Calculated properties

compound; space group; system; theory; remark; length of the most stretched Sr–O bond at 0% shear strain [Å]; length of the most stretched Sr–O bond at 1.4% shear strain [Å]; length of the most stretched Sr–O bond at 3.5% shear strain [Å]; length of the most stretched Sr–O bond at 7% shear strain [Å]; length of the most stretched Sr–O bond at 10.5% shear strain [Å]; length of the most stretched Sr–O bond at 14% shear strain [Å]
strontium titanium trioxide (SrTiO₃); Pm3̄m, no. 221; cubic perovskite structure, in shear on (001) along [110], other stresses relaxed; r²SCAN; in r2SCAN the structure is unstable, or nearly so, even before it's strained; 2.762; 2.776; 2.797; 2.835; 2.874; 2.916